Within r2SCAN+rVV10, the band of the symmetric Pt-O stretch of O bonded to three Pt (4 modes per cell) on Pt(111), with a quarter layer of O in fcc hollows (2×2) (1.1 nm² cell) (remark: such values missed their lab check in r2SCAN+rVV10) is found to have an intensity-weighted harmonic frequency ΣI_iω_i/ΣI_i of 503 cm-1. The reaction [C2H5S2]* + MoO2Cl2 → Cl* + [C2H5S2]MoO2Cl at a full inhibitor layer of 1,2-ethanedithiol (bound by ethanedithiol + OH* → C2H5S2* + H2O; 2.7 per nm²) on amorphous Al₂O₃ with 7.2 OH per 100 Å² of surface (1.11 nm² cell, gas at 10 Pa) was studied in transition-state theory on r2SCAN+rVV10 (remark: not checked against measurements; an unconfirmed saddle; one patch of a glass that a learned potential made; the slab has a lower form; with estimated vibrations), where its Arrhenius activation energy of the surface reaction starting from the adsorbed state at 400 °C equals 0.56 eV, its log10(A / s⁻¹) for the reaction from the adsorbed state at 400 °C equals 13.2, its log10 of the rate constant from the adsorbed state in s⁻¹ at 400 °C equals 9.0 and its log10 of the fraction of impinging molecules that react at 400 °C equals -2.1. Within RPBE + defect scattering theory, Hf on Si's site in HfSi2 (Cmcm) (the 4c Si site whose nearest neighbor is Si at 2.58 Å) (remark: not checked against measurements) is found to have an isotropic average of the dilute-limit defect resistivity per at.% of 85.4 μΩ cm per at.%. Within rev-vdW-DF2, the dissociation of adsorbed BH₂ into adsorbed BH and H on Cu(111) (remark: this method missed its lab check) is found to have a forward activation barrier from the adsorbed reactant of 0.51 eV. Within r2SCAN + Boltzmann transport with a constant mean free path, Li₄La₃Ge₄ (Immm) (r2SCAN structure, axes a < b < c) (remark: this method missed its lab check; so anisotropic that a polycrystal's value can lie far from the mean) is found to have a 295 K ordinary Hall coeff. (low field, B along a, − for electrons, + for holes) of -4.54 ×10⁻¹⁰ m³/C, a weak-field ordinary Hall coefficient at 295 K with the magnetic field along the b axis of 13.7 ×10⁻¹⁰ m³/C, a low-field ordinary Hall coefficient R_H at 295 K for B ∥ c of 14.8 ×10⁻¹⁰ m³/C and an ordinary R_H at 295 K (low-field limit, directional average, negative if electron-like) of 8.01 ×10⁻¹⁰ m³/C. the aqueous oxidation of the Si-H bond of Si(OSiH3)(SiH3)2-H (a cluster model of silicon's native oxide) by peracetic acid (3 further explicit waters, etchant at 1 mol/L, multistep oxidation) was studied in PBE0-D3(BJ)/SMD//B3LYP-D4 (remark: this method missed its lab check; the change with temperature is unreliable), where its log10 k (Eyring, per bond, k in s⁻¹, 80 °C, 1 M etchant) equals -2.4. Within r2SCAN+rVV10, one Cu atom on free-standing monolayer 1H-WS2 with a vacancy of one W and three of its S neighbours (cut from the upper face) (where it lands from below) (remark: this method missed its lab check) is found to have a z coordinate relative to the sheet's mid-plane of -0.30 Å. A Zn atom (bonded to 4 O; 3.62 Å from the defect) at an O vacancy holding one H (charge +1; as H on metal; the missing O was bonded to 2 In and 2 Zn; nearest metals Zn at 1.8 Å, In at 2.1 Å, In at 2.3 Å, Zn at 2.5 Å and In at 3.1 Å) in In-Ga-Zn oxide (amorphous, 1:1:2 metal atomic ratio) was studied in r2SCAN (remark: such values missed their lab check; a learned potential made the glass), where its ⁶⁷Zn C_Q equals 24.9 MHz and its η (EFG) equals 0.50. Tricarbonyl(trimethylenemethane)ruthenium adsorbed on a full inhibitor layer of 3-hexyne (bound by hexyne + H* → C6H11*; 2.5 per nm²) on amorphous HfO₂ with 6.7 OH per 100 Å² of surface (1.19 nm² cell, gas at 10 Pa) was studied in transition-state theory on HSE06-D3(BJ)//r2SCAN+rVV10 (remark: not checked against measurements; one patch of a glass that a learned potential made; with estimated vibrations), where its log10 of the equilibrium fractional coverage by the intact molecule at 250 °C, ignoring reactions equals -8.7. K on Ga's site in wurtzite GaN (P63mc) (net spin 1 μB at charge -1 and 0 μB at charge -2) was studied in HISS (remark: such values missed their lab check), where its emission bandwidth at 0 K for electron capture by a center of charge -1 equals 0.44 eV and its PL band width W(0 K) for hole capture by the -2 state equals 0.42 eV. the elementary step CH₂C* → CHC* + H* at the Al/Ni-terminated (110) surface of NiAl was studied in harmonic transition-state theory on rev-vdW-DF2 (remark: this method missed its lab check on barriers), where its base-10 logarithm of the forward reaction rate constant in s⁻¹ at 200 °C equals 4.5, its base-10 logarithm of the forward reaction rate constant in s⁻¹ at 300 °C equals 5.9, its base-10 logarithm of the forward reaction rate constant in s⁻¹ at 400 °C equals 7.0 and its log10 of the site-normalized backward rate constant in s⁻¹ at unit coverages, 300 °C equals 6.6. the gas-phase dissociation MoCl4(OtBu)⁺ (rearranged) → MoCl4⁺ + OtBu was studied in ωB97M-V//ωB97X-D3(BJ) (remark: not checked against measurements), where its ΔE_diss(0 K) equals 3.15 eV. polar orthorhombic (Pca21) ZrO2 with Al on 6.25% of the cation sites, Ge on 3.12% of the cation sites and compensating vacancies on 1.56% of the O sites (stress-free, one quasi-random Zr29Al2GeO63 cell, single domain, axis 1 the long one and 3 along the polarization as counted from fluorite) was studied in PBEsol (remark: not checked against measurements; the polar phase is strongly distorted), where its d33 equals -2.8 pm/V, its d31 equals -4.9 pm/V, its d32 equals -5.7 pm/V, its d15 equals -8.7 pm/V, its d24 equals 17.2 pm/V and its effective piezoelectric coefficient d33,f of a clamped film along c equals -5.99 pm/V. the sulfur–iron neutral-atom pair in isolation (lowest electronic state found, relative to the separate atoms) was studied in scalar-relativistic PBE0 (remark: not checked against measurements), where its two-body interaction energy at 1.8 Å separation equals -2.793 eV. Within optB88-vdW//rev-vdW-DF2, the elementary step Co(C₂H₅)Cl* → Co(C₂H₄)Cl* + H* at the Al/Co-terminated (110) surface of CoAl (remark: this method puts whole depositions too far uphill; the program warned about an electronic state) is found to have a surface reaction energy ΔE, each adsorbate in its own cell of -0.45 eV. m-ZrO₂ (space group P21/c) with substitutional Gd at 6.25% and Ge at 3.12% of cation sites plus charge-compensating vacancies at 1.56% of O sites (stress-free, one quasi-random Zr29Gd2GeO63 cell) was studied in r2SCAN+rVV10 (remark: not checked against measurements), where its total energy relative to the ferroelectric orthorhombic phase (Pca21) equals -18.4 meV per formula unit.